The reaction Te (adatom) + As (top layer) → Te (top layer) + As (adatom) (incorporation of an adatom) on pristine AlAs(110) (1.36 nm² supercell) was studied in r2SCAN+rVV10, where its mean length of the Te atom's bonds to the host (as an adatom) equals 2.87 Å and its mean length of the Te atom's bonds to the host (in the top layer) equals 2.76 Å.